* SiMe3(OEt) adsorbed on 4H-SiC(0001), with one OH on each top Si atom, molecular adsorption, coverage 1.02 nm⁻²: r2SCAN+rVV10 (remark: an idealized termination) net charge of the adsorbed species by Bader partitioning 0.03 e, vacuum level shift upon adsorption -0.42 eV
* MoO(NH)Cl3 adsorbed on Mo/N-terminated β-Mo2N(001): rev-vdW-DF2 net charge of the adsorbed species by Bader analysis -1.64 e, ΔΦ$_{ads}$ at an area of 1.08 nm² per adsorbate 1.35 eV, largest harmonic frequency of the adsorbed species 3388 cm⁻¹
* CH$_{3}$C(C)CH$_{3}$ adsorbed on the Rh(111) surface: rev-vdW-DF2 net charge of the adsorbed species by Bader analysis -0.23 e, ΔΦ$_{ads}$ at an area of 1.01 nm² per adsorbate -0.68 eV, largest harmonic frequency of the adsorbed species 2994 cm⁻¹
* CHCNC adsorbed on the Ru(10$\bar{1}$5) surface: rev-vdW-DF2 net charge of the adsorbed species by Bader analysis -1.30 e, ΔΦ$_{ads}$ at an area of 1.35 nm² per adsorbate -0.01 eV, largest harmonic frequency of the adsorbed species 2974 cm⁻¹
* Ti(OiPr)4 adsorbed on amorphous Al2O3 with 7.2 OH per nm², molecular adsorption, coverage 0.45 nm⁻²: r2SCAN+rVV10 (remark: one small patch, and a learned potential made the glass; the surface is metastable, as it has a lower form; a bond of the surface opens) net charge of the adsorbed species by Bader partitioning -0.07 e, vacuum level shift upon adsorption -0.68 eV
* pyridine adsorbed on hydroxylated bixbyite In2O3(111), with 3.4 bridging OH per nm², molecular adsorption, coverage 0.56 nm⁻²: r2SCAN+rVV10 net charge of the adsorbed species by Bader partitioning 0.06 e, vacuum level shift upon adsorption -0.30 eV
* W(110) with adsorbed NbCl$_{5}$ and no other surface species or termination layer, molecular adsorption, coverage 0.88 nm⁻²: r2SCAN+rVV10 (remark: at best metastable, as a reacted form is lower in r2SCAN+rVV10) net charge of the adsorbed species by Bader partitioning -1.54 e, work function change upon adsorption 0.54 eV, absolute value of the Hirshfeld magnetic moment on the adsorbate 0.87 Bohr magnetons
* MeOH adsorbed on bare α-MoO3(010), coverage 0.77 per nm², intact: r2SCAN+rVV10 net charge of the adsorbed species by Bader partitioning 0.02 e, vacuum level shift upon adsorption -0.40 eV
* ZrCp(NMe2)3 adsorbed on Ge(100)-(2×1), with one Cl on each dimer atom, coverage 0.78 per nm², intact: r2SCAN+rVV10 (remark: the gap nearly closes, so it's sensitive to the cell and method; at best metastable, as a reacted form is lower in r2SCAN+rVV10) net charge of the adsorbed species by Bader partitioning 0.16 e, vacuum level shift upon adsorption -0.54 eV
* Pt(CH2)(CH3) adsorbed on Pt(111): rev-vdW-DF2 net charge of the adsorbed species by Bader analysis 0.13 e, ΔΦ$_{ads}$ at an area of 1.29 nm² per adsorbate -0.63 eV, largest harmonic frequency of the adsorbed species 3026 cm⁻¹
* adsorbed WCl$_{5}$ on tetragonal WSi$_{2}$(112) (Si termination, Si precoverage 14.5 nm⁻²), supercell area of 1.24 nm²: rev-vdW-DF2 (remark: the search may have missed a lower arrangement of the layer) net charge of the adsorbed species by Bader analysis -1.50 e, adsorption-induced work function change 0.64 eV, largest harmonic frequency of the adsorbed species 341 cm⁻¹
* AlCl3 adsorbed on bare amorphous InGaZnO4, coverage 0.86 per nm², intact: r2SCAN+rVV10 (remark: one small patch, and a learned potential made the glass) net charge of the adsorbed species by Bader partitioning 0.27 e, vacuum level shift upon adsorption 0.37 eV
* atomic O adsorbed on Mo(110) precovered with 3.6 Br per nm², 1.12 nm² cell: rev-vdW-DF2 net charge of the adsorbed species by Bader analysis -1.07 e, adsorption-induced work function change 0.07 eV, largest harmonic frequency of the adsorbed species 508 cm⁻¹
* atomic N adsorbed on Si-terminated NbSi2(10-12): rev-vdW-DF2 (remark: the surface itself rearranges) net charge of the adsorbed species by Bader analysis -1.66 e, ΔΦ$_{ads}$ at an area of 1.53 nm² per adsorbate -0.04 eV, largest harmonic frequency of the adsorbed species 673 cm⁻¹
* Cu(111) with adsorbed C$_{2}$H$_{4}$ and no other surface species or termination layer, molecular adsorption, coverage 1.14 nm⁻²: r2SCAN+rVV10 net charge of the adsorbed species by Bader partitioning -0.05 e, work function change upon adsorption -0.66 eV
* RuO$_{4}$ adsorbate on a substrate-free MoS$_{2}$ monolayer, molecular adsorption, coverage 0.72 nm⁻²: r2SCAN+rVV10 net charge of the adsorbed species by Bader partitioning -0.08 e, vacuum level shift upon adsorption 0.08 eV
* NO$_{2}$ adsorbed on α-cristobalite SiO$_{2}$(101) with 4.9 × 10¹⁴ single silanols per cm², molecular adsorption, coverage 0.61 nm⁻²: r2SCAN+rVV10 net charge of the adsorbed species by Bader partitioning 0.00 e, vacuum level shift upon adsorption -0.07 eV, absolute value of the Hirshfeld magnetic moment on the adsorbate 0.98 Bohr magnetons
* HCl on Si-terminated tetragonal MoSi$_{2}$(112) in the presence of preadsorbed chlorine (3.2 × 10¹⁴ atoms/cm²), supercell area of 1.24 nm²: rev-vdW-DF2 net charge of the adsorbed species by Bader analysis 0.02 e, adsorption-induced work function change -0.10 eV, largest harmonic frequency of the adsorbed species 2525 cm⁻¹
* EtNH2 adsorbed on bare cubic TaN(100), distorted, molecular adsorption, coverage 0.65 nm⁻²: r2SCAN+rVV10 (remark: the thin slab distorts; the surface is metastable, as it has a lower form) net charge of the adsorbed species by Bader partitioning 0.05 e, work function change upon adsorption -0.53 eV
* CO$_{2}$ on the bare AlN(10$\bar{1}$0) surface, molecular adsorption, coverage 1.08 nm⁻²: r2SCAN+rVV10 net charge of the adsorbed species by Bader partitioning -0.66 e, vacuum level shift upon adsorption 0.58 eV
* BMe3 adsorbed on bare NiAl(110), molecular adsorption, coverage 1.08 nm⁻²: r2SCAN+rVV10 net charge of the adsorbed species by Bader partitioning -0.06 e, work function change upon adsorption -0.19 eV
* WOCl$_{4}$ on the Si(100)-(2×1):Cl surface, one Cl on every dimer atom, molecular adsorption, coverage 0.85 nm⁻²: r2SCAN+rVV10 net charge of the adsorbed species by Bader partitioning -0.01 e, vacuum level shift upon adsorption 0.34 eV
* H2 adsorbed on bare Ir(111), coverage 0.98 per nm², intact: r2SCAN+rVV10 (remark: at best metastable, as a reacted form is lower in r2SCAN+rVV10) net charge of the adsorbed species by Bader partitioning -0.01 e, work function change upon adsorption -0.05 eV
* CH2F2 adsorbed on bare RuAl(110), coverage 1.00 per nm², intact: r2SCAN+rVV10 net charge of the adsorbed species by Bader partitioning -0.04 e, work function change upon adsorption -0.72 eV
* SiHMe3 adsorbed on TiN(111), with a full layer of NH in the places of the next N, molecular adsorption, coverage 1.08 nm⁻²: r2SCAN+rVV10 (remark: an idealized termination) net charge of the adsorbed species by Bader partitioning 0.00 e, work function change upon adsorption 0.31 eV
* SiHBr$_{2}$/Mo$_{3}$Si(110) (Si-terminated): rev-vdW-DF2 net charge of the adsorbed species by Bader analysis -0.40 e, ΔΦ$_{ads}$ at an area of 1.35 nm² per adsorbate 0.10 eV, largest harmonic frequency of the adsorbed species 2080 cm⁻¹
* adsorbed HCl on NiSi(111) (mixed Ni/Si termination, O precoverage 10.4 nm⁻²), supercell area of 1.16 nm²: rev-vdW-DF2 (remark: the surface itself rearranges; the layer rearranges into a lower form than its reference; the layer has a lower arrangement that the search missed; the search may have missed a lower arrangement of the layer; may include a further rebuilding of the surface) net charge of the adsorbed species by Bader analysis 0.05 e, adsorption-induced work function change -0.11 eV, largest harmonic frequency of the adsorbed species 2286 cm⁻¹
* AlCl3 adsorbed on hydroxylated bixbyite Y2O3(111), with 3.1 bridging OH per nm², coverage 0.52 per nm², intact: r2SCAN+rVV10 net charge of the adsorbed species by Bader partitioning -0.03 e, vacuum level shift upon adsorption 0.80 eV
* Ru(EtCp)2 adsorbed on bare RuO2(110), molecular adsorption, coverage 0.85 nm⁻²: r2SCAN+rVV10 (remark: the slab's magnetism is unchecked; the slab's magnetism is probably much exaggerated) net charge of the adsorbed species by Bader partitioning 0.27 e, work function change upon adsorption -1.20 eV, absolute value of the Hirshfeld magnetic moment on the adsorbate 0.00 Bohr magnetons
* SiH2CH3 adsorbed on Si-terminated HfSi(210) (axes b < c < a): rev-vdW-DF2 net charge of the adsorbed species by Bader analysis -0.42 e, ΔΦ$_{ads}$ at an area of 1.07 nm² per adsorbate -0.47 eV, largest harmonic frequency of the adsorbed species 3035 cm⁻¹
* Zr(CH3NCH2)(N(CH3)2) adsorbed on Si-terminated ZrSi2(021) (axes c < a < b): rev-vdW-DF2 net charge of the adsorbed species by Bader analysis -0.02 e, ΔΦ$_{ads}$ at an area of 0.92 nm² per adsorbate -1.38 eV, largest harmonic frequency of the adsorbed species 3001 cm⁻¹
* atomic Br adsorbed on Si0.5Ge0.5(100)-(2×1), with one H on each dimer atom, adsorbate density 0.82 nm^-2: r2SCAN+rVV10 (remark: one random arrangement of the alloy; a bond of the surface opens) net charge of the adsorbed species by Bader partitioning -0.71 e, vacuum level shift upon adsorption 0.16 eV, absolute value of the Hirshfeld magnetic moment on the adsorbate 0.01 Bohr magnetons